DFT results

MS-PBEl run on NbRhCoGa in I-4m2, Sn substituting for Ga, 20% Sn finished: D(E) averaged from about 0.4 eV below to about 0.4 eV above EF = 0.608 states/eV per atom
r²SCAN run on W7Mo5 in Cmmm, vanadium incorporated on the W sublattice (site 2 of 3), 1 in 14 finished: ΔE_sub = -0.5 eV
r²SCAN run on TaC (tantalum monocarbide) in P63/mmc finished: D(E) averaged from about 0.4 eV below to about 0.4 eV above EF = 0.350 states/eV per atom
HSE06 run on GaP in R-3m, (0001) surface, 6.4 Å film finished: ionization potential (IP) = 5.2 eV [experimental value: GaP (F-43m): ionisation energy = 5.83 eV (photothreshold)]
HSE06 run on MgZr in P4/nmm, (001)-oriented surface, 9.5 Å film finished: computed bandgap energy = 0.0 eV
HSE06 run on K2Pd3Te4 in Fmmm, (001)-oriented surface, 6.7 Å film finished: electron affinity χ = 2.6 eV
MS-PBEl run on SrMgGa4, (10-10) slab, about 12 Å thick (on the ordered crystal's own axes), with Pb for the outermost Ga (remark: doubtful) finished: D(E) averaged from about 0.2 eV below to about 0.2 eV above EF = 0.407 states/eV per atom
PBEsol+DMFT run on Cr in Im-3m, Pd substituting for Cr, 1 in 32 finished: largest local d moment surviving at long times in the paramagnet = 0.181 Bohr magnetons, max. instantaneous d moment = 1.966 Bohr magnetons
MACE-MPA-0 (machine-learned potential) run on Au7In6Sb2 in P-3m1, neutral O in an interstitial position, 45-atom cell, from the pure elements finished: energy of formation = -1.3 eV
HSE06 run on RuRh4Al5 in P4/mmm, (101)-oriented surface, 8.7 Å film finished: work function φ = 3.7 eV
HSE06 run on Ba2Ag4Sn3Ge in Amm2 finished: computed bandgap energy = 0.0 eV
SevenNet-l3i5 (machine-learned potential) run on Mg2Sc3GaO8 in Cm, neutral Ga antisite on the Sc site (site 1 of 3), 28-atom cell, from the pure elements finished: energy of formation = 4.9 eV